DFT results

DFT (r2SCAN) predicts that a C atom occupying an O lattice site (C<sub>O</sub>) in A-type La<sub>2</sub>O<sub>3</sub> (net spin 1 μB at charge +5 and 0 μB at charge +4, in a metastable form at charge +5) (remark: it has rearranged away from the named sites; one charge is never the lowest (negative U); an unsure charge correction; one charge would lose its carrier to a band; such energies were too low in their lab check) has an E<sub>em</sub> for electron capture at q = +5 (vertical, if radiative) of 2.81 eV.

LAK on r2SCAN geometries predicts that an In atom (bonded to 5 O; 3.70 Å from the defect) at an O vacancy holding one H (charge +1; as H on metal; the missing O was bonded to 1 In and 2 Ga; nearest metals Ga at 1.9 Å, In at 2.2 Å, Ga at 2.4 Å, Ga at 2.9 Å and Ga at 3.5 Å) in amorphous In-Ga-O with In:Ga = 1:1 (remark: such values missed their lab check, which had only other elements; a learned potential made the glass; the sign means little, as η is near 1) has a ¹¹⁵In quadrupole coupling C_Q (eQV_zz/h) of -185 MHz.

HSE06 on r2SCAN geometries gives an O atom (bonded to 2 Ga and 1 Zn at 1.86 to 1.96 Å) (the higher in coupling of 2 such) in amorphous Ga-Zn-O with Ga:Zn = 1:2 (defect-free, quenched sample 5) (remark: such values missed their lab check; a learned potential made the glass; the sign means little, as η is near 1) a NQCC C_Q for ¹⁷O of 5.44 MHz.

HSE06-D3(BJ)//r2SCAN+rVV10 predicts that the etch reaction 1/2 Al2O3(s) + 3 HCl(g) + 2 THF(g) → AlCl3(THF)2(g) + 1.5 H2O(g) of bulk solid Al<sub>2</sub>O<sub>3</sub> (R-3c) (remark: only r2SCAN+rVV10 has a lab check's verdict) has an overall energy of reaction per atom etched of -0.66 eV.

r2SCAN+rVV10//rev-vdW-DF2 predicts that the reaction RhCl(CO)2* → RhCl(CO)* + CO* on Si-terminated MnP-type RhSi(011) (axes b < a < c) precovered with 7.6 Cl per nm² (1.58 nm² cell) (remark: the same calculation in rev-vdW-DF2 missed its lab check on clean surfaces' barriers; the layer rearranges into a higher form than its reference, and a lower one may exist; an adsorbed state may be short-lived) has an intrinsic activation energy of the surface step, from the adsorbed reactant of 0.67 eV.

r2SCAN on HSE06 geometries predicts that the vacancy-Mg pair (Vac<sub>O</sub>–Mg<sub>Hf</sub>) in ferroelectric orthorhombic HfO<sub>2</sub> (charge +1, spin 1/2, on the O site with 3 Hf at a mean 2.10 Å, about C1 symmetry, nucleus: Hf with 7 O at 2.09 to 2.21 Å, 2.14 Å from the atom with the most spin) (remark: this charge is never the stable one; the electron may be partly the host's own; the isotropic part lacks core polarization) has a ¹⁷⁷Hf isotropic hyperfine parameter a<sub>iso</sub> of -20.6 MHz and a ¹⁷⁷Hf anisotropic hyperfine parameter b (A∥ = a + 2b) of -0.80 MHz.

rev-vdW-DF2//r2SCAN+rVV10 gives the etch step (*O)2SiF2 + HF(g) + MeOH(g) → (*O)SiF3 + *OH + CH3OH(g) (HF breaking the Si-O back bond, with MeOH as the proton's relay) on geminal-silanol-terminated α-quartz SiO<sub>2</sub>(0001) (9.7 OH nm⁻²) (1.44 nm² cell) (remark: not checked against measurements) a co-adsorption energy of the two reactant molecules (negative if bound) of -1.46 eV, a reaction energy ΔE<sub>r</sub> (free reactants → free products) of 0.07 eV, an overall reaction energy at the best site identified (reactants and products both separated) of -0.30 eV and a relative energy of the adsorbed product state (separated reactants = 0) of -0.41 eV.

ωB97M-V/SMD//B3LYP-D4 gives the aqueous cleavage of the Si-H bond of SiH3-H by F⁻ with NH4⁺ (3 further explicit waters, etchant at 1 mol/L, its parts already together, associative path) (remark: this method missed its lab check) a ΔG‡ at 25 °C (maximum rise in G from the reactants or any prior minimum) of 87.2 kJ/mol and a log10(k<sub>Eyring</sub>/s⁻¹) per bond at 25 °C with 1 mol/L pre-associated etchant of -2.5.

DFT (r2SCAN) predicts that interstitially incorporated O close to where an amorphous Al<sub>2</sub>O<sub>3</sub> film meets bixbyite-phase In<sub>2</sub>O<sub>3</sub>(001) (2.7 Å into the amorphous Al2O3 from interface 2, bonded to 1 Al + 1 In + 1 O at charge +2, bonded to 3 Al at charge -2) (remark: one site in one model; the defect moves or rebonds away from this site; not converged with the cell's size; its depth differs with its charge; the same calculation in HSE06 missed its lab check) has an effective electron correlation energy, U_eff, of the defect in charge state -1 of 0.13 eV.

harmonic transition-state theory on rev-vdW-DF2 predicts that SiH<sub>3</sub>Cl* → SiH<sub>3</sub>* + Cl* on Si-terminated tetragonal WSi<sub>2</sub>(112) with 14.5 preadsorbed Si atoms/nm² (1.24 nm² cell) (remark: this method missed its lab check on clean surfaces' barriers; the search may have missed a lower arrangement of the layer) has a log10 of the reactive sticking coefficient at 300 °C of -3.3.

ωB97M-V/SMD//B3LYP-D4 predicts that the second transition state in the aqueous oxidation of the Si-Ge bond of SiH(OH)2-GeH3 (a cluster model of SiGe) by H2O2 with HF (3 further explicit waters, etchant at 1 mol/L, its parts already together, multistep oxidation; at this point: H transfer) has a Wiberg index of the scissile Si–Ge bond to the leaving group of 0.86, a central Si atomic charge (IAO) of 1.29 e and an IAO partial charge of the leaving germanium atom of 0.11 e.

PBEsol on r2SCAN geometries gives an extra W atom in amorphous Si3N4 (charge +2, Fermi level at mid-gap, mean over cells' lowest sites) (remark: not checked against measurements; a learned potential made the glass; the guest binds to a flaw of the glass in some cells; the glass settled further in some cells) an E<sub>sol</sub> (ref. bulk W) of 3.59 eV and a solution energy relative to an isolated W atom of -5.55 eV.